Computed values

Ca3AuAl3Ge2 (P-62m)
functional: r2SCAN meta-GGA
remark: metallic, and in good metals electrons carry most of the heat
bulk over shear modulus: 1.21
longitudinal sound speed: 5.48 km/s
transverse sound speed: 3.44 km/s
mean sound speed: 3.78 km/s
Debye temperature: 411 K
minimum lattice thermal conductivity: 0.91 W/(m K)

Co2Pd2Pt3 (C2/m)
functional: r2SCAN meta-GGA
remark: metallic, and in good metals electrons carry most of the heat
bulk over shear modulus: 2.71
longitudinal sound speed: 4.59 km/s
transverse sound speed: 2.28 km/s
mean sound speed: 2.56 km/s
Debye temperature: 315 K
minimum lattice thermal conductivity: 0.87 W/(m K)

Nb2Pd3S8 (Pbam)
functional: r2SCAN meta-GGA
bulk over shear modulus: 1.30
longitudinal sound speed: 3.46 km/s
transverse sound speed: 2.13 km/s
mean sound speed: 2.35 km/s
Debye temperature: 254 K
minimum lattice thermal conductivity: 0.57 W/(m K)

TlPaS3 (R-3)
functional: r2SCAN+rVV10
bulk over shear modulus: 3.38
longitudinal sound speed: 2.67 km/s
transverse sound speed: 1.23 km/s
mean sound speed: 1.38 km/s
Debye temperature: 133 K
minimum lattice thermal conductivity: 0.30 W/(m K)

parsonsite (Pb2UO2(PO4)2)
functional: r2SCAN meta-GGA
bulk over shear modulus: 1.90
longitudinal sound speed: 3.49 km/s
transverse sound speed: 1.94 km/s
mean sound speed: 2.16 km/s
Debye temperature: 258 K
minimum lattice thermal conductivity: 0.66 W/(m K)

YTi2 (Cmcm)
functional: r2SCAN meta-GGA
remark: metallic, and in good metals electrons carry most of the heat
bulk over shear modulus: 1.67
longitudinal sound speed: 4.99 km/s
transverse sound speed: 2.88 km/s
mean sound speed: 3.19 km/s
Debye temperature: 337 K
minimum lattice thermal conductivity: 0.75 W/(m K)

Sc3Cu2Ga2 (Immm)
functional: r2SCAN meta-GGA
remark: metallic, and in good metals electrons carry most of the heat
bulk over shear modulus: 1.82
longitudinal sound speed: 5.44 km/s
transverse sound speed: 3.06 km/s
mean sound speed: 3.41 km/s
Debye temperature: 389 K
minimum lattice thermal conductivity: 0.95 W/(m K)

BaSr2As (R3m)
functional: r2SCAN+rVV10
remark: metallic, and in good metals electrons carry most of the heat
bulk over shear modulus: 1.91
longitudinal sound speed: 2.81 km/s
transverse sound speed: 1.56 km/s
mean sound speed: 1.74 km/s
Debye temperature: 142 K
minimum lattice thermal conductivity: 0.25 W/(m K)

LaNi2Al (Pmmn)
functional: r2SCAN meta-GGA
remark: metallic, and in good metals electrons carry most of the heat
bulk over shear modulus: 3.78
longitudinal sound speed: 4.21 km/s
transverse sound speed: 1.86 km/s
mean sound speed: 2.10 km/s
Debye temperature: 236 K
minimum lattice thermal conductivity: 0.63 W/(m K)

LaNiSb (P6_3mc)
functional: r2SCAN meta-GGA
remark: metallic, and in good metals electrons carry most of the heat
bulk over shear modulus: 2.52
longitudinal sound speed: 4.23 km/s
transverse sound speed: 2.15 km/s
mean sound speed: 2.41 km/s
Debye temperature: 250 K
minimum lattice thermal conductivity: 0.57 W/(m K)

Cs2HgF4 (I4/mmm)
functional: r2SCAN meta-GGA
bulk over shear modulus: 3.07
longitudinal sound speed: 2.91 km/s
transverse sound speed: 1.39 km/s
mean sound speed: 1.56 km/s
Debye temperature: 165 K
minimum lattice thermal conductivity: 0.40 W/(m K)

BiSc2NbO8 (Cmmm)
functional: r2SCAN meta-GGA
bulk over shear modulus: 2.11
longitudinal sound speed: 7.18 km/s
transverse sound speed: 3.87 km/s
mean sound speed: 4.32 km/s
Debye temperature: 556 K
minimum lattice thermal conductivity: 1.6 W/(m K)

CsCoC4O4 (I-4)
functional: r2SCAN meta-GGA
bulk over shear modulus: 2.53
longitudinal sound speed: 2.53 km/s
transverse sound speed: 1.29 km/s
mean sound speed: 1.44 km/s
Debye temperature: 162 K
minimum lattice thermal conductivity: 0.41 W/(m K)

Mg12RhIn3 (P4/mmm)
functional: r2SCAN meta-GGA
remark: metallic, and in good metals electrons carry most of the heat
bulk over shear modulus: 2.40
longitudinal sound speed: 4.59 km/s
transverse sound speed: 2.38 km/s
mean sound speed: 2.66 km/s
Debye temperature: 287 K
minimum lattice thermal conductivity: 0.68 W/(m K)

Mg2RhGe2 (C2/m)
functional: r2SCAN meta-GGA
remark: metallic, and in good metals electrons carry most of the heat
bulk over shear modulus: 2.80
longitudinal sound speed: 4.87 km/s
transverse sound speed: 2.40 km/s
mean sound speed: 2.69 km/s
Debye temperature: 307 K
minimum lattice thermal conductivity: 0.79 W/(m K)

cubic BaF2 (Fm-3m)
functional: r2SCAN meta-GGA
bulk over shear modulus: 2.38
longitudinal sound speed: 4.41 km/s
transverse sound speed: 2.29 km/s
mean sound speed: 2.56 km/s
Debye temperature: 282 K
minimum lattice thermal conductivity: 0.68 W/(m K)
observed: longitudinal speed of sound 4.35 km/s (fluorite, polycrystal), transverse speed of sound 2.28 km/s (fluorite, polycrystal), Debye temperature 282 K (cubic)